Q: What does RPBE//rev-vdW-DF2 give for the reaction Ni(iPr-dad)2* → Ni(CH3CH(CH3)NCHCHNC(CH3)CH3)(iPr-dad)* + H* on Ni/Si-terminated NiSi(010) (axes b < a < c) (iPr-dad: 1,4-diisopropyl-1,4-diazabutadiene) (remark: may include a sideways shift of the top layer, which this method favours)?
A: The activation barrier from the adsorbed reactant is 1.51 eV and the energy of the transition state relative to the gas-phase reactant is 0.55 eV.

Q: What does RPBE//rev-vdW-DF2 give for the reaction Rh(CH2CHCHCH2)(Cp)* → Rh(Cp)* + CH2CHCHCH2* on Rh(100) (remark: an adsorbate's ring lies on the surface, and has nearly left its metal; it probably has a faster way to split)?
A: The activation barrier from the adsorbed reactant is 0.60 eV.

Q: What does r2SCAN+rVV10//rev-vdW-DF2 give for the dissociation of adsorbed N<sub>2</sub>O into adsorbed N<sub>2</sub> and O on Mo(110) at an EtCp precoverage of 2.3 nm⁻² (1.75 nm² cell) (remark: the same calculation in rev-vdW-DF2 missed its lab check on clean surfaces' barriers; an adsorbed state may be short-lived; it may split as it lands)?
A: The activation barrier from the adsorbed reactant is 0.09 eV.

Task: estimate the RPBE//rev-vdW-DF2 result for Ir(acac)3* -> Ir(CH<sub>3</sub>C(O)CC(CH<sub>3</sub>)O)(acac)2* + H* on Ir(211), NH precoverage 5.5 per nm² (1.82 nm² cell, acac: acetylacetonate) (remark: the layer rearranges into a higher form than its reference, and a lower one may exist; the search may have missed a lower arrangement of the layer; the reactant is unbound in this method, so this means little).
Answer: activation barrier from the adsorbed reactant 0.81 eV

Q: What does optB88-vdW//rev-vdW-DF2 give for the dissociation of adsorbed RuOF4 into adsorbed RuF4 and O on O-precovered Ru(0001) (9.8 O atoms per nm²) (supercell area of 1.02 nm²) (remark: the same calculation in rev-vdW-DF2 missed its lab check on clean surfaces' barriers; the layer rearranges into a higher form than its reference, and a lower one may exist)?
A: The activation barrier from the adsorbed reactant is 0.45 eV.

Q: What does r2SCAN+rVV10//rev-vdW-DF2 give for the Ru(CO)<sub>4</sub>* fragmentation step giving Ru(CO)<sub>3</sub>* + CO* on a RuAl(110) slab with an Al/Ru mixed termination (remark: the same calculation in rev-vdW-DF2 missed its lab check; a bond is so stretched that an adsorbate may be little more than its pieces; a ligand is bound by another atom than usual; the energy of spin polarization is rev-vdW-DF2's; the barrier may be far too high, as the path may not begin at the reactant's lowest pose; it probably has a faster way to split; the saddle is mainly another motion than the bond's breaking; the slab's lower magnetic state isn't used; further bonds break past the saddle)?
A: The activation barrier from the adsorbed reactant is 0.86 eV.